First-principles data

HSE06 run on beta-Si3N4 (P63/m), Tc on Si's site, charge -2, spin 1/2, about C1 symmetry, nucleus: N with 2 Si at 1.64 to 1.65 Å and 1 Tc at 1.96 Å, 1.96 Å from the atom with the most spin finished: smallest-magnitude principal value of the ¹⁴N hyperfine tensor = 1.44 MHz, nitrogen-14 hyperfine interaction tensor eigenvalue with the middle absolute value = 2.70 MHz, largest-magnitude principal component of the nitrogen-14 hyperfine interaction = 9.99 MHz, core-polarization contribution to the ¹⁴N isotropic hyperfine coupling constant = -1.24 MHz
harmonic transition-state theory on optB88-vdW//rev-vdW-DF2 run on transfer of the cyclic CH2CH2CHCHCH2CHCHCH ligand from adsorbed Pt(cyclo[CH2CH2CHCHCH2CHCHCH])(CH3)2 to the Pt(111) surface, giving Pt(CH3)2* and cyclo[CH2CH2CHCHCH2CHCHCH]* (remark: the same calculation in rev-vdW-DF2 missed its lab check on barriers; an adsorbate's ring lies on the surface, and has nearly left its metal) finished: log10 of the forward rate constant in s⁻¹ at 200 °C = 8.3, log10 of the forward rate constant in s⁻¹ at 300 °C = 9.3, log10 of the forward rate constant in s⁻¹ at 400 °C = 10.0